Simulation summary

Within r2SCAN molecular dynamics, the recoil ejection of F from the surface of Si(100)-(2×1), with one H on each dimer atom, then modified (added HF: 1.7 per nm²) (kick along the outward normal to the F atom, which has 1 F-Si bond to the surface and lies 0.13 Å below the highest atom, 1.18 nm² cell at 0 K, one trajectory after a recoil of 7.781 eV) is found to have a F$_{restoring}$ on F at t = 6.26 fs of 3.75 eV/Å, a F$_{restoring}$ on F at t = 13.45 fs of 3.25 eV/Å, a F$_{restoring}$ on F at t = 20.51 fs of 2.62 eV/Å, a F$_{restoring}$ on F at t = 31.01 fs of 1.99 eV/Å, a F$_{restoring}$ on F at t = 43.01 fs of 1.04 eV/Å and a F$_{restoring}$ on F at t = 58.01 fs of 0.47 eV/Å. The recoil ejection of F from the surface of Si0.5Ge0.5(100)-(2×1), with one H on each dimer atom, then modified (H replaced by F: 3.3 per nm²) (kick along the outward normal to the F atom, which has 1 F-Si bond to the surface and is outermost, 1.22 nm² cell at 0 K, one trajectory after a recoil of 6.813 eV) was studied in r2SCAN molecular dynamics, where its F$_{restoring}$ on F at t = 6.77 fs equals 3.88 eV/Å, its F$_{restoring}$ on F at t = 14.89 fs equals 2.99 eV/Å, its F$_{restoring}$ on F at t = 23.89 fs equals 2.22 eV/Å, its F$_{restoring}$ on F at t = 35.89 fs equals 1.13 eV/Å, its F$_{restoring}$ on F at t = 50.89 fs equals 0.64 eV/Å and its F$_{restoring}$ on F at t = 67.39 fs equals 0.31 eV/Å. The recoil ejection of F from the surface of rearranged form of fluorinated β-Ga2O3(010), with terminal F and bridging F (kick along the outward normal to the F atom, which has 1 F-Ga bond to the surface and is outermost, 1.37 nm² cell at 0 K, one trajectory after a recoil of 5.731 eV) was studied in r2SCAN molecular dynamics, where its F$_{restoring}$ on F at t = 7.49 fs equals 4.27 eV/Å, its F$_{restoring}$ on F at t = 17.21 fs equals 3.07 eV/Å, its F$_{restoring}$ on F at t = 31 fs equals 1.29 eV/Å, its F$_{restoring}$ on F at t = 48.72 fs equals 0.54 eV/Å and its F$_{restoring}$ on F at t = 69.72 fs equals 0.25 eV/Å.